Within RPBE//r²SCAN+rVV10, the reaction B(CH3)3(g) → B(CH3)2* + CH3* (dissociative adsorption) at two neighbouring rebonded atoms at a step's foot (bare Si and bare Si) on otherwise H-covered Si(001)-2×1 with rebonded SB steps (4.73 nm² cell) (remark: r2SCAN+rVV10 missed its lab check on barriers) is found to have an E_a from the adsorbed state of 0.24 eV, a relative energy of the transition state (zero = separated reactants) of 0.27 eV and a reverse barrier of 1.88 eV.

Within r²SCAN+rVV10, the reaction O-H* + O-BCl2* → (O)2BCl* + HCl (later ligand exchange; following O-H* + BCl3 → O-BCl2* + HCl; the grafted B is bonded to one O and one OH of the surface) on a-SiO2 surface, OH coverage 4.1 nm⁻² (slab model with a 1.45 nm² lateral cell) (remark: this method missed its lab check on barriers; one patch of a glass that a learned potential made) is found to have a reaction barrier of 0.56 eV and an E_a,rev (from adsorbed products) of 0.86 eV.